Calculations on In-substituted perovskite SrHfO₃ (1 In_Hf + 1 H_i per 8 f.u.) (lowest arrangement found, stress-free, space group P1, pseudocubic axes a ≤ b ≤ c) with LDA (remark: not checked against measurements) yield a cell length a of 4.035 Å, a b-axis lattice constant of 4.051 Å, a lattice constant c of 4.058 Å, a V/Z of 66.34 Å^3, an average cation–anion–cation bond angle between linked octahedra of 154.5 deg and a maximum absolute deviation of the lattice angles α, β, γ from 90° of 0.8 deg. With r²SCAN+rVV10, we obtain for perovskite BaZrO3 with 1 Si for Zr in 8 formula units (stress-free, space group Cm, pseudocubic axes a ≤ b ≤ c) (remark: not checked against measurements; its symmetry isn't settled) a cell length a of 4.149 Å, a b-axis lattice constant of 4.149 Å, a lattice constant c of 4.149 Å, a V/Z of 71.43 Å^3 and an average cation–anion–cation bond angle between linked octahedra of 177.2 deg. Calculations on calcium and titanium co-doped GaN, hexagonal BN-like polymorph with planarity enforced, 8.33% and 8.33% of cation sites respectively (clamped to the wurtzite phase's (0001) plane at +2% biaxial strain, one quasi-random Ga40Ca4Ti4N48 cell) with r²SCAN+rVV10 (remark: not checked against measurements) yield an a-axis lattice parameter of 3.304 Å and a c of 4.775 Å. Calculations on Sr+Ge co-substituted rocksalt AlN (cation-site fractions: 8.33% Sr, 8.33% Ge) (stress-free, one quasi-random Al40Sr4Ge4N48 cell) with PBEsol (remark: not checked against measurements) yield an a-axis lattice parameter of 4.183 Å. Calculations on rock salt AlN with In on 8.33% of the cation sites and La on 8.33% of the cation sites (stress-free, one quasi-random Al40In4La4N48 cell) with PBEsol (remark: not checked against measurements) yield an a-axis lattice parameter of 4.262 Å. Calculations on Pca2₁ ZrO₂ with 12.5% Al on cation sites, compensated by vacancies on 3.12% of O sites ((001) film at +2% biaxial strain, one quasi-random Zr28Al4O62 cell) with PBEsol (remark: not checked against measurements; the polar phase is strongly distorted; a more distorted form of the stress-free polar phase is lower) yield an a-axis lattice parameter of 5.366 Å, a b lattice parameter of 5.109 Å and a c of 4.996 Å. With r2SCAN, we obtain for Ca+Si co-substituted rocksalt Al₀.₆₇Sc₀.₃₃N (cation-site fractions: 2.08% Ca, 2.08% Si) (stress-free, one quasi-random Al30Sc16SiCaN48 cell) (remark: not checked against measurements) an a-axis lattice parameter of 4.234 Å. With PBEsol, we obtain for perovskite SrZrO₃ with 1 Ca substituting for Zr and 1 O vacancy per 8 formula units (lowest arrangement found, stress-free, space group P1, pseudocubic axes a ≤ b ≤ c) (remark: not checked against measurements) a cell length a of 4.097 Å, a b-axis lattice constant of 4.112 Å, a lattice constant c of 4.116 Å, a V/Z of 69.34 Å^3, an average cation–anion–cation bond angle between linked octahedra of 154.0 deg and a maximum absolute deviation of the lattice angles α, β, γ from 90° of 0.7 deg. With r²SCAN+rVV10, we obtain for ZB AlN containing 6.25% magnesium and 2.08% tungsten (cation basis) (stress-free, one quasi-random Al44Mg3WN48 cell) (remark: not checked against measurements) an a-axis lattice parameter of 4.394 Å. Calculations on Li+Ta co-substituted rocksalt AlN (cation-site fractions: 12.5% Li, 12.5% Ta) (stress-free, one quasi-random Al36Li6Ta6N48 cell) with PBEsol (remark: not checked against measurements) yield an a-axis lattice parameter of 4.121 Å. Calculations on Ga+Gd co-substituted rocksalt AlN (cation-site fractions: 12.5% Ga, 12.5% Gd) (stress-free, one quasi-random Al36Ga6Gd6N48 cell) with r²SCAN+rVV10 (remark: not checked against measurements) yield an a-axis lattice parameter of 4.225 Å. With LDA, we obtain for rs-ZnS with 41.7 cation% Mg (stress-free, one quasi-random Zn28Mg20S48 cell) (remark: not checked against measurements) an a-axis lattice parameter of 5.038 Å. Calculations on Ta,N-codoped polar orthorhombic Hf₀.₅Zr₀.₅O₂ (Pca2₁) with Ta on 12.5% of cation sites and N on 6.25% of anion sites (stress-free, one quasi-random Hf14Zr14Ta4O60N4 cell) with LDA (remark: not checked against measurements) yield an a-axis lattice parameter of 5.184 Å, a b lattice parameter of 4.977 Å and a c of 5.007 Å. With r²SCAN+rVV10, we obtain for anatase TiO2 with 1 C for Ti in 16 formula units (stress-free, space group P1, the ideal anatase cell's axes a ≤ b) (remark: not checked against measurements) a cell length a of 3.769 Å, a b-axis lattice constant of 3.796 Å, a lattice constant c of 9.492 Å, a V/Z of 33.95 Å^3 and a maximum absolute deviation of the lattice angles α, β, γ from 90° of 0.7 deg. Calculations on zinc and hafnium co-doped AlN, hexagonal BN-like polymorph with planarity enforced, 8.33% and 8.33% of cation sites respectively (clamped to the wurtzite phase's (0001) plane at -1% biaxial strain, one quasi-random Al40Zn4Hf4N48 cell) with r2SCAN (remark: not checked against measurements) yield an a-axis lattice parameter of 3.134 Å and a c of 4.612 Å. Calculations on O-doped layered hexagonal AlN, held flat, with O on 6.25% of anion sites and 2.08% of cation sites vacant for compensation (clamped to the wurtzite phase's (0001) plane at +3% biaxial strain, Al47N45O3 cell) with r2SCAN (remark: not checked against measurements) yield an a-axis lattice parameter of 3.201 Å and a c of 4.245 Å. With LDA, we obtain for zinc blende AlN with Li on 12.5% of the cation sites and P on 12.5% of the cation sites (stress-free, one quasi-random Al36Li6P6N48 cell) (remark: not checked against measurements) an a-axis lattice parameter of 4.313 Å. With r²SCAN+rVV10, we obtain for planar-constrained hexagonal h-AlN with 8.33% of the cations replaced by Y (clamped to the wurtzite phase's (0001) plane at -3% biaxial strain, one quasi-random Al44Y4N48 cell) (remark: not checked against measurements) an a-axis lattice parameter of 3.071 Å and a c of 5.580 Å. Calculations on scandium-doped, cation-deficient ZnO, hexagonal BN-like polymorph with planarity enforced, 12.5% dopant and 6.25% compensating vacancies on cation sites (stress-free, one quasi-random Zn39Sc6O48 cell) with LDA yield an a-axis lattice parameter of 3.387 Å and a c of 4.447 Å. Calculations on Zn-substituted rocksalt CaO (8 Zn_Ca per 16-f.u. cell) (one quasi-random cell, stress-free, space group P1, pseudocubic axes a ≤ b ≤ c) with LDA (remark: not checked against measurements) yield a cell length a of 4.445 Å, a b-axis lattice constant of 4.537 Å, a lattice constant c of 4.552 Å, a V/Z of 22.95 Å^3 and a maximum absolute deviation of the lattice angles α, β, γ from 90° of 0.3 deg. Calculations on polar orthorhombic (Pca21) Hf0.5Zr0.5O2 with Mg on 6.25% of the cation sites and W on 6.25% of the cation sites (stress-free, one quasi-random Hf14Zr14Mg2W2O64 cell) with PBEsol (remark: not checked against measurements) yield an a-axis lattice parameter of 5.234 Å, a b lattice parameter of 5.013 Å and a c of 5.045 Å. Calculations on boron and yttrium co-doped AlN, hexagonal BN-like polymorph with planarity enforced, 4.17% and 4.17% of cation sites respectively (stress-free, one quasi-random Al44B2Y2N48 cell) with r²SCAN+rVV10 (remark: not checked against measurements) yield an a-axis lattice parameter of 3.281 Å and a c of 4.249 Å. With PBEsol, we obtain for Sr+Hf co-substituted rocksalt GaN (cation-site fractions: 4.17% Sr, 4.17% Hf) (stress-free, one quasi-random Ga44Sr2Hf2N48 cell) (remark: not checked against measurements) an a-axis lattice parameter of 4.290 Å. Calculations on planar-constrained hexagonal h-ZnO with 8.33% of the cations replaced by Ca (clamped to the wurtzite phase's (0001) plane at +1% biaxial strain, one quasi-random Zn44Ca4O48 cell) with r2SCAN (remark: not checked against measurements) yield an a-axis lattice parameter of 3.314 Å and a c of 4.815 Å.